Ti2VPd8 (C2/m) by OFR2 (remark: doubtful: it includes the strain energy of another functional's geometry) → heat of formation -0.47 eV atom⁻¹
Zr3Ti4As4 (Immm) by BEEF-vdW (remark: doubtful: it includes the strain energy of another functional's geometry) → heat of formation -0.86 eV atom⁻¹
Y4N2STeSe (Cm) by WC → heat of formation -1.87 eV atom⁻¹
Ag2SnSeTe2 (Cmc21) by LDA (remark: doubtful: it includes the strain energy of another functional's geometry) → heat of formation -0.05 eV atom⁻¹